DyGaAl (P63/mmc) by phonons alone in r2SCAN, at 300 K => electron MFP at room temperature from r²SCAN 6.7 nm
Ni5SbTe2 (I4/mmm) by r2SCAN+rVV10 => modulus of elasticity in shear 32 GPa, E 79 GPa
CoMn5O4 (P4mm) by r2SCAN, with independent particles => thin-film extinction coefficient (k) at λ = 193 nm 1.08, thin-film refractive index (n) at λ = 193 nm 1.82
GeSi4Se4S2 (I-4m2) by TASK => theoretical Eg,dir^TASK − Eg,fund^TASK 0.00 eV
Zn3Sn2Te5 (Cm) by r2SCAN+rVV10 => E_f -0.34 eV per atom
Nb3O5F4 (C2/m) by r2SCAN+rVV10 => total magnetic moment per atom 0.00 Bohr magnetons per atom
ZnAl2GeN4 (I-42m) by DFT (r2SCAN) => bulk modulus B0 200 GPa
MoRe3B4 (P3m1) by DFT (r2SCAN) => V/N 10.6 Å^3/atom
Tl2SiTe4 (P21/c), (110) surface by r2SCAN+rVV10 => γ_surf 0.24 J/m²
Cs3KHf2O6 (P21/m) by DFT (r2SCAN) => modulus of elasticity in shear 21 GPa, E 54 GPa
cinnabar (mercury sulfide) by hybrid DFT (HSE06) => theoretical smallest direct band-gap energy Eg,dir 2.26 eV; vs observed: band gap = 2.1 eV (red form)
ZrN (zirconium nitride) (P63/mmc) by DFT (PBEsol) => ρ(300 K) for 8 nm × 8 nm wire 11.0 μΩ cm
Sc3SiSe2 (Immm) by phonons alone in PBEsol, at 300 K => electronic mean free path ℓ at room temperature 10.3 nm
Lu4Ti3O12 (P1) by hybrid DFT (HSE06) => theoretical energy band gap 4.55 eV
La4O4S3 (Amm2) by DFT (r2SCAN) => modulus of elasticity in shear 38 GPa, E 99 GPa
gamma-lithium thiophosphate by r2SCAN+rVV10 => V/N 19.4 Å^3/atom
Cs6ZnTl6Ge6 (R-3m) by DFT (r2SCAN) => V/N 42.9 Å^3/atom
SrCaAlVO6 (F-43m) by DFT (r2SCAN) => E_f -3.10 eV per atom
PbThMo10Re2Se6S10 (P-1) by Boltzmann equation in r2SCAN => off-diagonal share of the lattice thermal conductivity at room temperature from r2SCAN Boltzmann transport 9.55 %, κL,max/κL,min at room temperature (r2SCAN, BTE) 1.50, lattice contribution to the thermal conductivity along the least conducting axis at room temperature, calculated by solving the BTE with the r²SCAN functional 1.10 W/(m K), mean relative phonon linewidth at room temperature (r2SCAN) 1.2 %, isotropic average of the lattice thermal conductivity at room temperature at the r2SCAN level 1.38 W/(m K)
Na2PdTeSe (Imm2) by HSE06 with spin-orbit coupling => HSE06 band-gap energy (SOC included) 0.42 eV, VBM spin splitting (HSE06) 154 meV, CBM spin splitting (HSE06) 63 meV, ΔE_valley (VBM, HSE06) 0.000 meV, HSE06+SOC band gap indirectness (E_dir − Eg) 1.11 eV
AgAl2SbTe2 (I-4m2) by DD-r2SCANH with spin-orbit coupling => difference between the lowest direct and fundamental band gaps (E_dir − Eg) in DD-r2SCANH 0.00 eV
BaDyAuSe3 (Cmcm) by r2SCAN+rVV10 => V/N 26.3 Å^3/atom
Li2AlBTe4 (I-4) by B3LYP => V/N 27.7 Å^3/atom
HgZnTe2 (Pna21) by hybrid DFT (HSE06) => theoretical energy band gap 1.02 eV